HISS run on near-interfacial V_O defect with one Cl atom added, a-HfO₂ on a-In₂O₃, 5.4 Å into the amorphous HfO2 from interface 1 (remark: one site in one model; a nearby site is lower; a lower state of another sort isn't counted; a lower structure may be missing; not checked against measurements) finished: reaction energy for defect passivation using Cl₂ molecules as source or sink of atoms, Fermi level at the middle of the amorphous In₂O₃ band gap (exothermic negative) = -1.03 eV, reaction energy of passivation by HCl with release of 1/2 H₂, Fermi level at midgap of amorphous In₂O₃ (negative = exothermic) = -0.01 eV
DD-PBE0 run on amorphous oxide of gallium and zinc, metal atomic ratio 5:1 (remark: a learned potential made the glass; larger cells give narrower gaps) finished: theoretical band gap with tail states = 4.72 eV
r2SCAN+rVV10 run on amorphous InGaZnO4 with 6.9 OH per nm², reaction O-H* + SiCl4 → O-SiCl3* + HCl (first ligand exchange), 1.16 nm² cell (remark: one patch of a glass that a learned potential made; so low a frequency is only rough) finished: lower limit of the transition-state imaginary vibrational frequency = 149 cm⁻¹
rev-vdW-DF2 run on HCl adsorbed on Ir(111) finished: shortest Cl–Ir bond length between adsorbate and surface = 2.64 Å, d_Cl–H of the adsorbed species = 1.31 Å
ωB97M-V//ωB97X-D3(BJ) run on the gas-phase protolysis MnCp2 + N2H4 → Mn(NH2NH)Cp + CpH (remark: this method missed its lab check on transition metals' reaction enthalpies; a ground state's spin is unsure) finished: enthalpy change of the reaction at 298 K = 82.5 kJ/mol, ΔrG(100 °C, 1 bar) = 67.7 kJ/mol, ΔrG(200 °C, 1 bar) = 63.7 kJ/mol, ΔrG(300 °C, 1 bar) = 59.5 kJ/mol, ΔrG(400 °C, 1 bar) = 55.4 kJ/mol
CCSD(T) with measured sublimation enthalpies run on the reaction RuO4(g) + 4 H2(g) → Ru(s) + 4 H2O(g) finished: ΔrH(298 K) = -7.99 eV
r2SCAN+rVV10 run on initially unpassivated, dimerized germanium (100) in the buckled p(2×2) structure, after adsorbing 9.4 oxygen atoms per nm², 1.28 nm² cell (remark: a rebuilt layer, which a real surface needn't reach) finished: q_Ge from Bader analysis before modification, averaged over surface Ge that will bond to 2 added O = 0.02 e, q_Ge from Bader analysis, averaged over surface Ge with 2 bonded added O, after modification = 1.26 e, initial mean bond distance to back-bonded Ge neighbours, intact bonds, for surface Ge that takes up 2 added O = 2.477 Å, mean Ge–Ge back-bond length after modification, intact back bonds of surface Ge bonded to 2 added O = 2.490 Å
DFT-PBEsol run on wurtzite AlN co-doped with Ca (8.33% of cation sites) and Hf (8.33% of cation sites), stress-free, one quasi-random Al40Ca4Hf4N48 cell (remark: not checked against measurements) finished: a-axis lattice parameter = 3.210 Å, unit-cell edge c = 5.045 Å
r2SCAN+rVV10 with HSE06 band edges run on 3R-MoS2 in R3m, interstitial As (remark: a lower state may be missing; a charge may not be stable) finished: (2+/1+) level relative to the valence band maximum = 0.43 eV, (2+/1+) level's depth below the conduction band minimum = 1.00 eV
DFT-r2SCAN run on monoclinic ordered Hf₀.₅Zr₀.₅O₂ in Pc, H-Si pair (Hᵢ–Si_Hf), polar orthorhombic phase, Hf and Zr in alternate (001) planes, charge -1 (remark: such values missed their lab check) finished: initial-state O 1s BE shift vs. pristine bulk (one atom at 2.0 Å from the defect center, lower-valued of 2 distinct environments there) = 0.41 eV, O 1s BE(defective) − BE(pristine), initial state only, single atom, higher-valued of 2 kinds of site at 2.0 Å from the defect centre = 0.56 eV, initial-state chemical shift of the oxygen 1s binding energy for one atom 2.1 Å from the centre of the defect, referenced to the perfect lattice = 0.51 eV, initial-state chemical shift of the oxygen 1s binding energy for one atom 2.4 Å from the centre of the defect, referenced to the perfect lattice = -0.77 eV, initial-state O 1s BE shift vs. pristine bulk (one atom at 2.5 Å from the defect center, lower-valued of 2 distinct environments there) = -0.80 eV, O 1s BE(defective) − BE(pristine), initial state only, single atom, higher-valued of 2 kinds of site at 2.5 Å from the defect centre = -0.58 eV
ωB97M-V//ωB97X-D3(BJ) run on gas-phase dissociative ionization e⁻ + ZrCl3(Me-amd) → ZrCl2(Me-amd)⁺ + Cl + 2 e⁻, Me-amd: N,N'-dimethylacetamidinato (remark: not checked against measurements) finished: thermodynamic threshold energy at 0 K = 10.62 eV
HSE06 on r2SCAN geometries run on non-crystalline Ga-Zn oxide of metal composition Ga:Zn = 1:1, O atom (bonded to 1 Ga and 3 Zn; to 1 Ga and 2 Zn without the defect; 3.02 Å from the defect) at an O vacancy (charge 0; the missing O was bonded to 3 Ga; nearest metals Ga at 1.5 Å, Ga at 1.7 Å, Ga at 2.7 Å, Zn at 3.1 Å and Zn at 3.2 Å) (remark: such values missed their lab check; a learned potential made the glass) finished: C_Q(¹⁷O) = -2.67 MHz